First-principles data

G0W0 from r2SCAN gives Si2B3O6N (R32) a theoretical least direct gap by G0W0 with spin-orbit coupling of 8.60 eV and a theoretical excess of the least direct gap over the band gap by G0W0 with spin-orbit coupling of 0.55 eV.
G0W0 from r2SCAN (with r2SCAN's spin-orbit coupling added) predicts that zincblende gallium nitride has a theoretical least direct gap by G0W0 with spin-orbit coupling of 3.32 eV and a theoretical excess of the least direct gap over the band gap by G0W0 with spin-orbit coupling of 0.00 eV.
G0W0 from r2SCAN (with r2SCAN's spin-orbit coupling added) gives ZnB2Se4 (Pc) a theoretical least direct gap by G0W0 with spin-orbit coupling of 3.37 eV and a theoretical excess of the least direct gap over the band gap by G0W0 with spin-orbit coupling of 0.00 eV.
G0W0 from r2SCAN (with r2SCAN's spin-orbit coupling added) gives Al2Au2Ba2O5Sr (I4/mmm) a theoretical least direct gap by G0W0 with spin-orbit coupling of 1.89 eV and a theoretical excess of the least direct gap over the band gap by G0W0 with spin-orbit coupling of 0.22 eV.
G0W0 from r2SCAN (with r2SCAN's spin-orbit coupling added) predicts that Ga2GeN4Zn (I-42m) has a theoretical least direct gap by G0W0 with spin-orbit coupling of 3.19 eV and a theoretical excess of the least direct gap over the band gap by G0W0 with spin-orbit coupling of 0.00 eV.
G0W0 from r2SCAN (with r2SCAN's spin-orbit coupling added) predicts that Ruddlesden-Popper strontium orthotitanate (I4/mmm) has a theoretical least direct gap by G0W0 with spin-orbit coupling of 4.35 eV and a theoretical excess of the least direct gap over the band gap by G0W0 with spin-orbit coupling of 0.28 eV.
G0W0 from r2SCAN (with r2SCAN's spin-orbit coupling added) predicts that 2H-tungsten diselenide has a theoretical least direct gap by G0W0 with spin-orbit coupling of 1.74 eV and a theoretical excess of the least direct gap over the band gap by G0W0 with spin-orbit coupling of 0.29 eV.
G0W0 from r2SCAN (with r2SCAN's spin-orbit coupling added) gives MgO2Zn (P3m1) a theoretical least direct gap by G0W0 with spin-orbit coupling of 4.03 eV and a theoretical excess of the least direct gap over the band gap by G0W0 with spin-orbit coupling of 0.00 eV.